First-principles data

film of orthorhombic CaSnO<sub>3</sub> (001) on rhombohedral BaTiO<sub>3</sub> (11-20) by r2SCAN+rVV10 with HSE06 band edges => valence band offset ΔE<sub>v</sub> (positive if lower in BaTiO<sub>3</sub>) -0.13 eV, conduction band offset ΔE<sub>c</sub> (positive if lower in BaTiO<sub>3</sub>) 0.41 eV
Re(0001) on ZrO2(001) (tetragonal zirconia structure) by r2SCAN+rVV10 (remark: this method failed a lab check: a work of adhesion's change between two substrates) => work of interfacial separation per unit area 1.52 J/m², work of adhesion W<sub>ad</sub> (at most 2γ_metal) 1.52 J/m², equilibrium contact angle 122 degrees
1L-phosphorene/1L-In2Se3-tet by r2SCAN+rVV10 with HSE06 band edges => conduction band offset ΔE<sub>c</sub> (positive if lower in In<sub>2</sub>Se<sub>3</sub>-tet) 0.163 eV
crystalline Ta<sub>3</sub>MoC<sub>4</sub> on an Al<sub>2</sub>O<sub>3</sub> substrate by r²SCAN (remark: a learned potential made the glass; this method failed its lab check) => EWF 4.212 eV
TiSi-terminated Mn5Si3-type Ti<sub>5</sub>Si<sub>3</sub> (0001)–K (110) interface by r2SCAN+rVV10 => work of interfacial separation per unit area 0.92 J/m², work of adhesion W<sub>ad</sub> (at most 2γ_metal) 0.26 J/m², equilibrium contact angle 0 degrees, vertical distance across the interface 2.65 Å
GaAs0.1875Sb0.8125/InAs on InAs(110) by HSE06 with spin–orbit coupling => conduction band offset ΔE<sub>c</sub> (positive if lower in GaAs<sub>0.1875</sub>Sb<sub>0.8125</sub>) -0.626 eV, valence band offset ΔE<sub>v</sub> (positive if lower in InAs) 0.549 eV, computed band gap of GaAs<sub>0.1875</sub>Sb<sub>0.8125</sub> 0.377 eV, computed band gap of InAs 0.300 eV
Zr<sub>3</sub>Tl on an Al<sub>2</sub>O<sub>3</sub> substrate by r²SCAN (remark: a learned potential made the glass; this method failed a lab check: effective work function on HfO₂) => EWF 3.880 eV
orthorhombic perovskite YScO<sub>3</sub> (110) with a rhombohedral Sr<sub>3</sub>P<sub>2</sub>O<sub>8</sub> (0001) overlayer by r2SCAN+rVV10 => interface separation energy 1.52 J/m², shortest nearest-neighbour distance across the interface 2.34 Å, interfacial dipole -1.91 eV
Lu<sub>3</sub>Si<sub>5</sub>/InAs (001) interface by r2SCAN with HSE06 band edges (remark: this method failed a lab check: a barrier's change between two contacts on one III–V crystal; this method failed a lab check: a barrier's change between two nitrides or other such compounds on Si or Ge) => Schottky barrier to the conduction band -0.48 eV, Schottky barrier to the valence band 0.73 eV
W<sub>3</sub>Ni on an Al<sub>2</sub>O<sub>3</sub> substrate by r2SCAN with HSE06 band edges (remark: a learned potential made the glass; doubtful) => Schottky barrier to the valence band 4.213 eV
TiN on GaP(001) by r²SCAN => energy per unit interface area 1.89 J/m²
Fd-3m MgAl2O4(111) on R-3 MgTiO3(01-12) by r2SCAN+rVV10 => interface separation energy 2.72 J/m², shortest nearest-neighbour distance across the interface 1.85 Å, interfacial dipole -2.27 eV
MgS0.125Se0.875/InAs0.5625P0.4375 on CdS0.4375Se0.5625(110) by HSE06 with spin–orbit coupling => valence band offset ΔE<sub>v</sub> (positive if lower in InAs<sub>0.5625</sub>P<sub>0.4375</sub>) -1.631 eV, computed band gap of MgS<sub>0.125</sub>Se<sub>0.875</sub> 3.378 eV, computed band gap of InAs<sub>0.5625</sub>P<sub>0.4375</sub> 0.727 eV
crystalline Hf<sub>3</sub>ScN<sub>4</sub> on an Al<sub>2</sub>O<sub>3</sub> substrate, with 7 O/nm² at the interface by r2SCAN with HSE06 band edges (remark: a learned potential made the glass; doubtful) => Schottky barrier to the valence band 3.421 eV
cubic NiAl (110) contact on SnSe (100) [Pnma] by r2SCAN+rVV10 with HSE06 band edges (remark: this method failed a lab check: a barrier's change between two metals on one substrate) => Schottky barrier to the conduction band 0.50 eV, Schottky barrier to the valence band 0.48 eV
chalcopyrite MgGeAs<sub>2</sub> (100) with an orthorhombic Cu<sub>2</sub>SnTe<sub>3</sub> (010) overlayer by r2SCAN+rVV10 => shortest nearest-neighbour distance across the interface 2.33 Å, interfacial dipole -0.17 eV
Zn<sub>0.625</sub>Cd<sub>0.375</sub>Se<sub>0.4375</sub>Te<sub>0.5625</sub>/ZnTe interface, (001) orientation, at the in-plane lattice constant of GaSb by HSE06 with spin–orbit coupling => conduction band offset ΔE<sub>c</sub> (positive if lower in Zn<sub>0.625</sub>Cd<sub>0.375</sub>Se<sub>0.4375</sub>Te<sub>0.5625</sub>) 0.723 eV, valence band offset ΔE<sub>v</sub> (positive if lower in ZnTe) -0.269 eV, computed band gap of Zn<sub>0.625</sub>Cd<sub>0.375</sub>Se<sub>0.4375</sub>Te<sub>0.5625</sub> 1.506 eV, computed band gap of ZnTe 1.959 eV
CuAl2-type Ta<sub>2</sub>B (101)–Ba (110) interface by r2SCAN+rVV10 => work of interfacial separation per unit area 1.99 J/m², work of adhesion W<sub>ad</sub> (at most 2γ_metal) 0.80 J/m², equilibrium contact angle 0 degrees, vertical distance across the interface 2.35 Å
cubic GaSb (110) with a cubic InP (110) overlayer by r2SCAN+rVV10 => interface separation work (W<sub>sep</sub>) 1.52 J/m², smallest atom-to-atom distance between the two slabs 2.37 Å, interfacial dipole 0.08 eV
As on the shared Ge/Si sublattice at the interface of PtSi(110) with Si<sub>0.5</sub>Ge<sub>0.5</sub>(111), at a coverage of 1.25 × 10¹⁴ atoms cm⁻² by HSE06 (remark: a nearly equal site gives another shift; a lone dopant may differ; an idealized interface; the same calculation in r2SCAN failed its lab check) => E(Ge site, bulk Si<sub>0.5</sub>Ge<sub>0.5</sub>) − E(main interface site) 0.93 eV, solute energy measured from the principal interface site (substitutional for Ge, third Si<sub>0.5</sub>Ge<sub>0.5</sub> atomic plane) 0.29 eV, relative energy when substituting for Ge in the first Si<sub>0.5</sub>Ge<sub>0.5</sub> atomic layer (main interface site = 0) -0.02 eV, relative energy when substituting for Si in the first PtSi atomic layer (main interface site = 0) 0.00 eV, E(Si site, bulk PtSi) − E(main interface site) 1.75 eV
cubic Mo<sub>3</sub>Si (100) contact on tetragonal MnF<sub>2</sub> (100) by r2SCAN+rVV10 with HSE06 band edges (remark: this method failed a lab check: a barrier's change between two metals on one substrate) => Schottky barrier to the conduction band 2.75 eV, Schottky barrier to the valence band 2.06 eV
cubic LaAlO<sub>3</sub> (110) with a CsCl-type VTc (110) overlayer by r2SCAN+rVV10 => shortest nearest-neighbour distance across the interface 1.91 Å, interfacial dipole 1.17 eV
film of t-HfO<sub>2</sub> (100) on tetragonal BaTe<sub>2</sub> (112) by r2SCAN+rVV10 with HSE06 band edges => valence band offset ΔE<sub>v</sub> (positive if lower in BaTe<sub>2</sub>) -3.98 eV, conduction band offset ΔE<sub>c</sub> (positive if lower in BaTe<sub>2</sub>) 1.25 eV
Ru/GaN (000-1) interface by r²SCAN => energy per unit interface area 2.33 J/m²
film of orthorhombic LaScO<sub>3</sub> (001) on tetragonal CuInSe<sub>2</sub> (110) by r2SCAN+rVV10 with HSE06 band edges => valence band offset ΔE<sub>v</sub> (positive if lower in CuInSe<sub>2</sub>) -2.18 eV, conduction band offset ΔE<sub>c</sub> (positive if lower in CuInSe<sub>2</sub>) 2.92 eV
β-(Al<sub>0.25</sub>Ga<sub>0.75</sub>)<sub>2</sub>O<sub>3</sub>/β-AlIn<sub>0.25</sub>Ga<sub>0.75</sub>O<sub>3</sub> interface, (010) orientation, at the in-plane lattice constant of β-Ga<sub>2</sub>O<sub>3</sub> by a dielectric-dependent hybrid with spin–orbit coupling => conduction band offset ΔE<sub>c</sub> (positive if lower in β-(Al0.25Ga0.75)2O3) 0.150 eV, computed band gap of β-(Al0.25Ga0.75)2O3 5.440 eV, computed band gap of β-AlIn<sub>0.25</sub>Ga<sub>0.75</sub>O<sub>3</sub> 5.733 eV
crystalline Ta<sub>3</sub>WN<sub>4</sub> on an Al<sub>2</sub>O<sub>3</sub> substrate, with 4.5 O/nm² at the interface by r2SCAN with HSE06 band edges (remark: a learned potential made the glass; doubtful) => Schottky barrier to the valence band 2.958 eV
Pn-3m SiC2N4(110) on I-42d AgInSe2(101) by r2SCAN+rVV10 => interface separation energy 0.32 J/m², shortest nearest-neighbour distance across the interface 2.09 Å, interfacial dipole -0.26 eV
lithiophosphate-type Li<sub>3</sub>PO<sub>4</sub> (010)–Pd (111) interface by r2SCAN+rVV10 with HSE06 band edges => Schottky barrier to the conduction band 4.86 eV
hexagonal Nb<sub>2</sub>GaC (0001) contact on trigonal SrMg<sub>2</sub>As<sub>2</sub> (10-11) by r2SCAN+rVV10 with HSE06 band edges (remark: this method failed a lab check: a barrier's change between two metals on one substrate) => Schottky barrier to the conduction band 0.26 eV, Schottky barrier to the valence band 1.60 eV
ScRh/AlN (000-1) interface by r2SCAN with HSE06 band edges (remark: this method failed its lab check) => Schottky barrier to the conduction band 2.62 eV, Schottky barrier to the valence band 2.98 eV
Ni(001) on GaPO4(01−12) (berlinite structure) by r2SCAN+rVV10 with HSE06 band edges => Schottky barrier to the conduction band 1.57 eV